Task: estimate the r2SCAN meta-GGA result for Sn(In) in inverse perovskite Ti3InN (1-in-8 replacement) (remark: doubtful: the cells may be in different spin or electronic states, so their differences needn't come from the stated change).
Answer: a 4.191 Å, mean distance between the dopant and its 12 nearest neighbours 2.926 Å and per-atom volume change ΔV/V0 0.705 %

Q: What does r2SCAN meta-GGA give for Zn4SnGe3N8 [P1, No. 1]?
A: The volumetric mass density is 6.194 g/cc, the average distance from each atom to its closest neighbor is 1.913 Å, the a is 5.262 Å, the unit-cell edge length b is 5.554 Å, the c is 6.514 Å and the Ge–neighbour distance averaged over the 4 closest atoms is 1.871 Å.

Q: What does WC give for Cd3CoO4 [Pm-3m] (remark: not the ground state)?
A: The magnetic moment is 0.38 Bohr magnetons per atom.

Task: estimate the DFT (PBEsol) result for Ga(Si) in ordered Si0.5Sn0.375Ge0.125 [P-43m, No. 215] (25% Ga substitution).
Answer: N(E) within ~0.4 eV of EF 0.320 states/eV per atom

Task: estimate the MACE-MPA-0 (machine-learned potential) result for Fe(Co) in Co2HfSi2 [I4/mmm, No. 139] (1-in-10 replacement).
Answer: ΔE_sub 0.33 eV

Q: What does DFT (PBEsol) give for Ge(In) (site 3 of 3) in La3In5 [Cmcm, No. 63] (1-in-20 replacement)?
A: The ΔE_sub is -0.50 eV.

Task: estimate the r2SCAN+SOC result for a (0001)-cut slab of MnIr2Al4 (~13 Å thick, indexed on the ordered crystal's axes).
Answer: N(E) within ~0.2 eV of EF 0.392 states/eV per atom, highest spin moment of any atom 3.466 μ_B and maximum absolute local orbital moment 0.035 μ_B

Task: estimate the vdW-DF2 result for neutral V(O) (6-fold site) in Sr2MgRhO6 [I4/m, No. 87] (30-atom cell, μi = μi(pure element)) (remark: not the ground state; doubtful: it includes the strain energy of another functional's geometry).
Answer: defect formation enthalpy ΔHf 1.70 eV

Task: estimate the DFT (PBEsol) result for a neutral Ag vacancy in Y3Ag2Al [P-3m1] (36-atom cell).
Answer: N(E) within ~0.4 eV of EF 0.833 states/eV per atom

Task: estimate the PBEsol+SOC result for FeRh2Pt (100) [I-4m2, No. 119] (3.8 Å thick layer).
Answer: work function 5.07 eV

Task: estimate the r2SCAN meta-GGA result for Zn4Hg4SeSTe6 [Cm, No. 8].
Answer: E_mix (ref. Zn2Hg2STe3 and Zn2Hg2SeTe3, both R3m) -0.246 meV atom⁻¹

Task: estimate the r2SCAN meta-GGA result for Ir(In) in rock-salt InP (6.25% Ir substitution).
Answer: N(E) within ~0.4 eV of EF 0.408 states/eV per atom